Calculated properties

With MGGAC, we obtain for TaPdTe4 in Cm (-1% biaxial strain in the (100) plane) a near-Fermi-level density of states (DOS, window half-width ≈ 0.2 eV) of 0.562 states/eV per atom.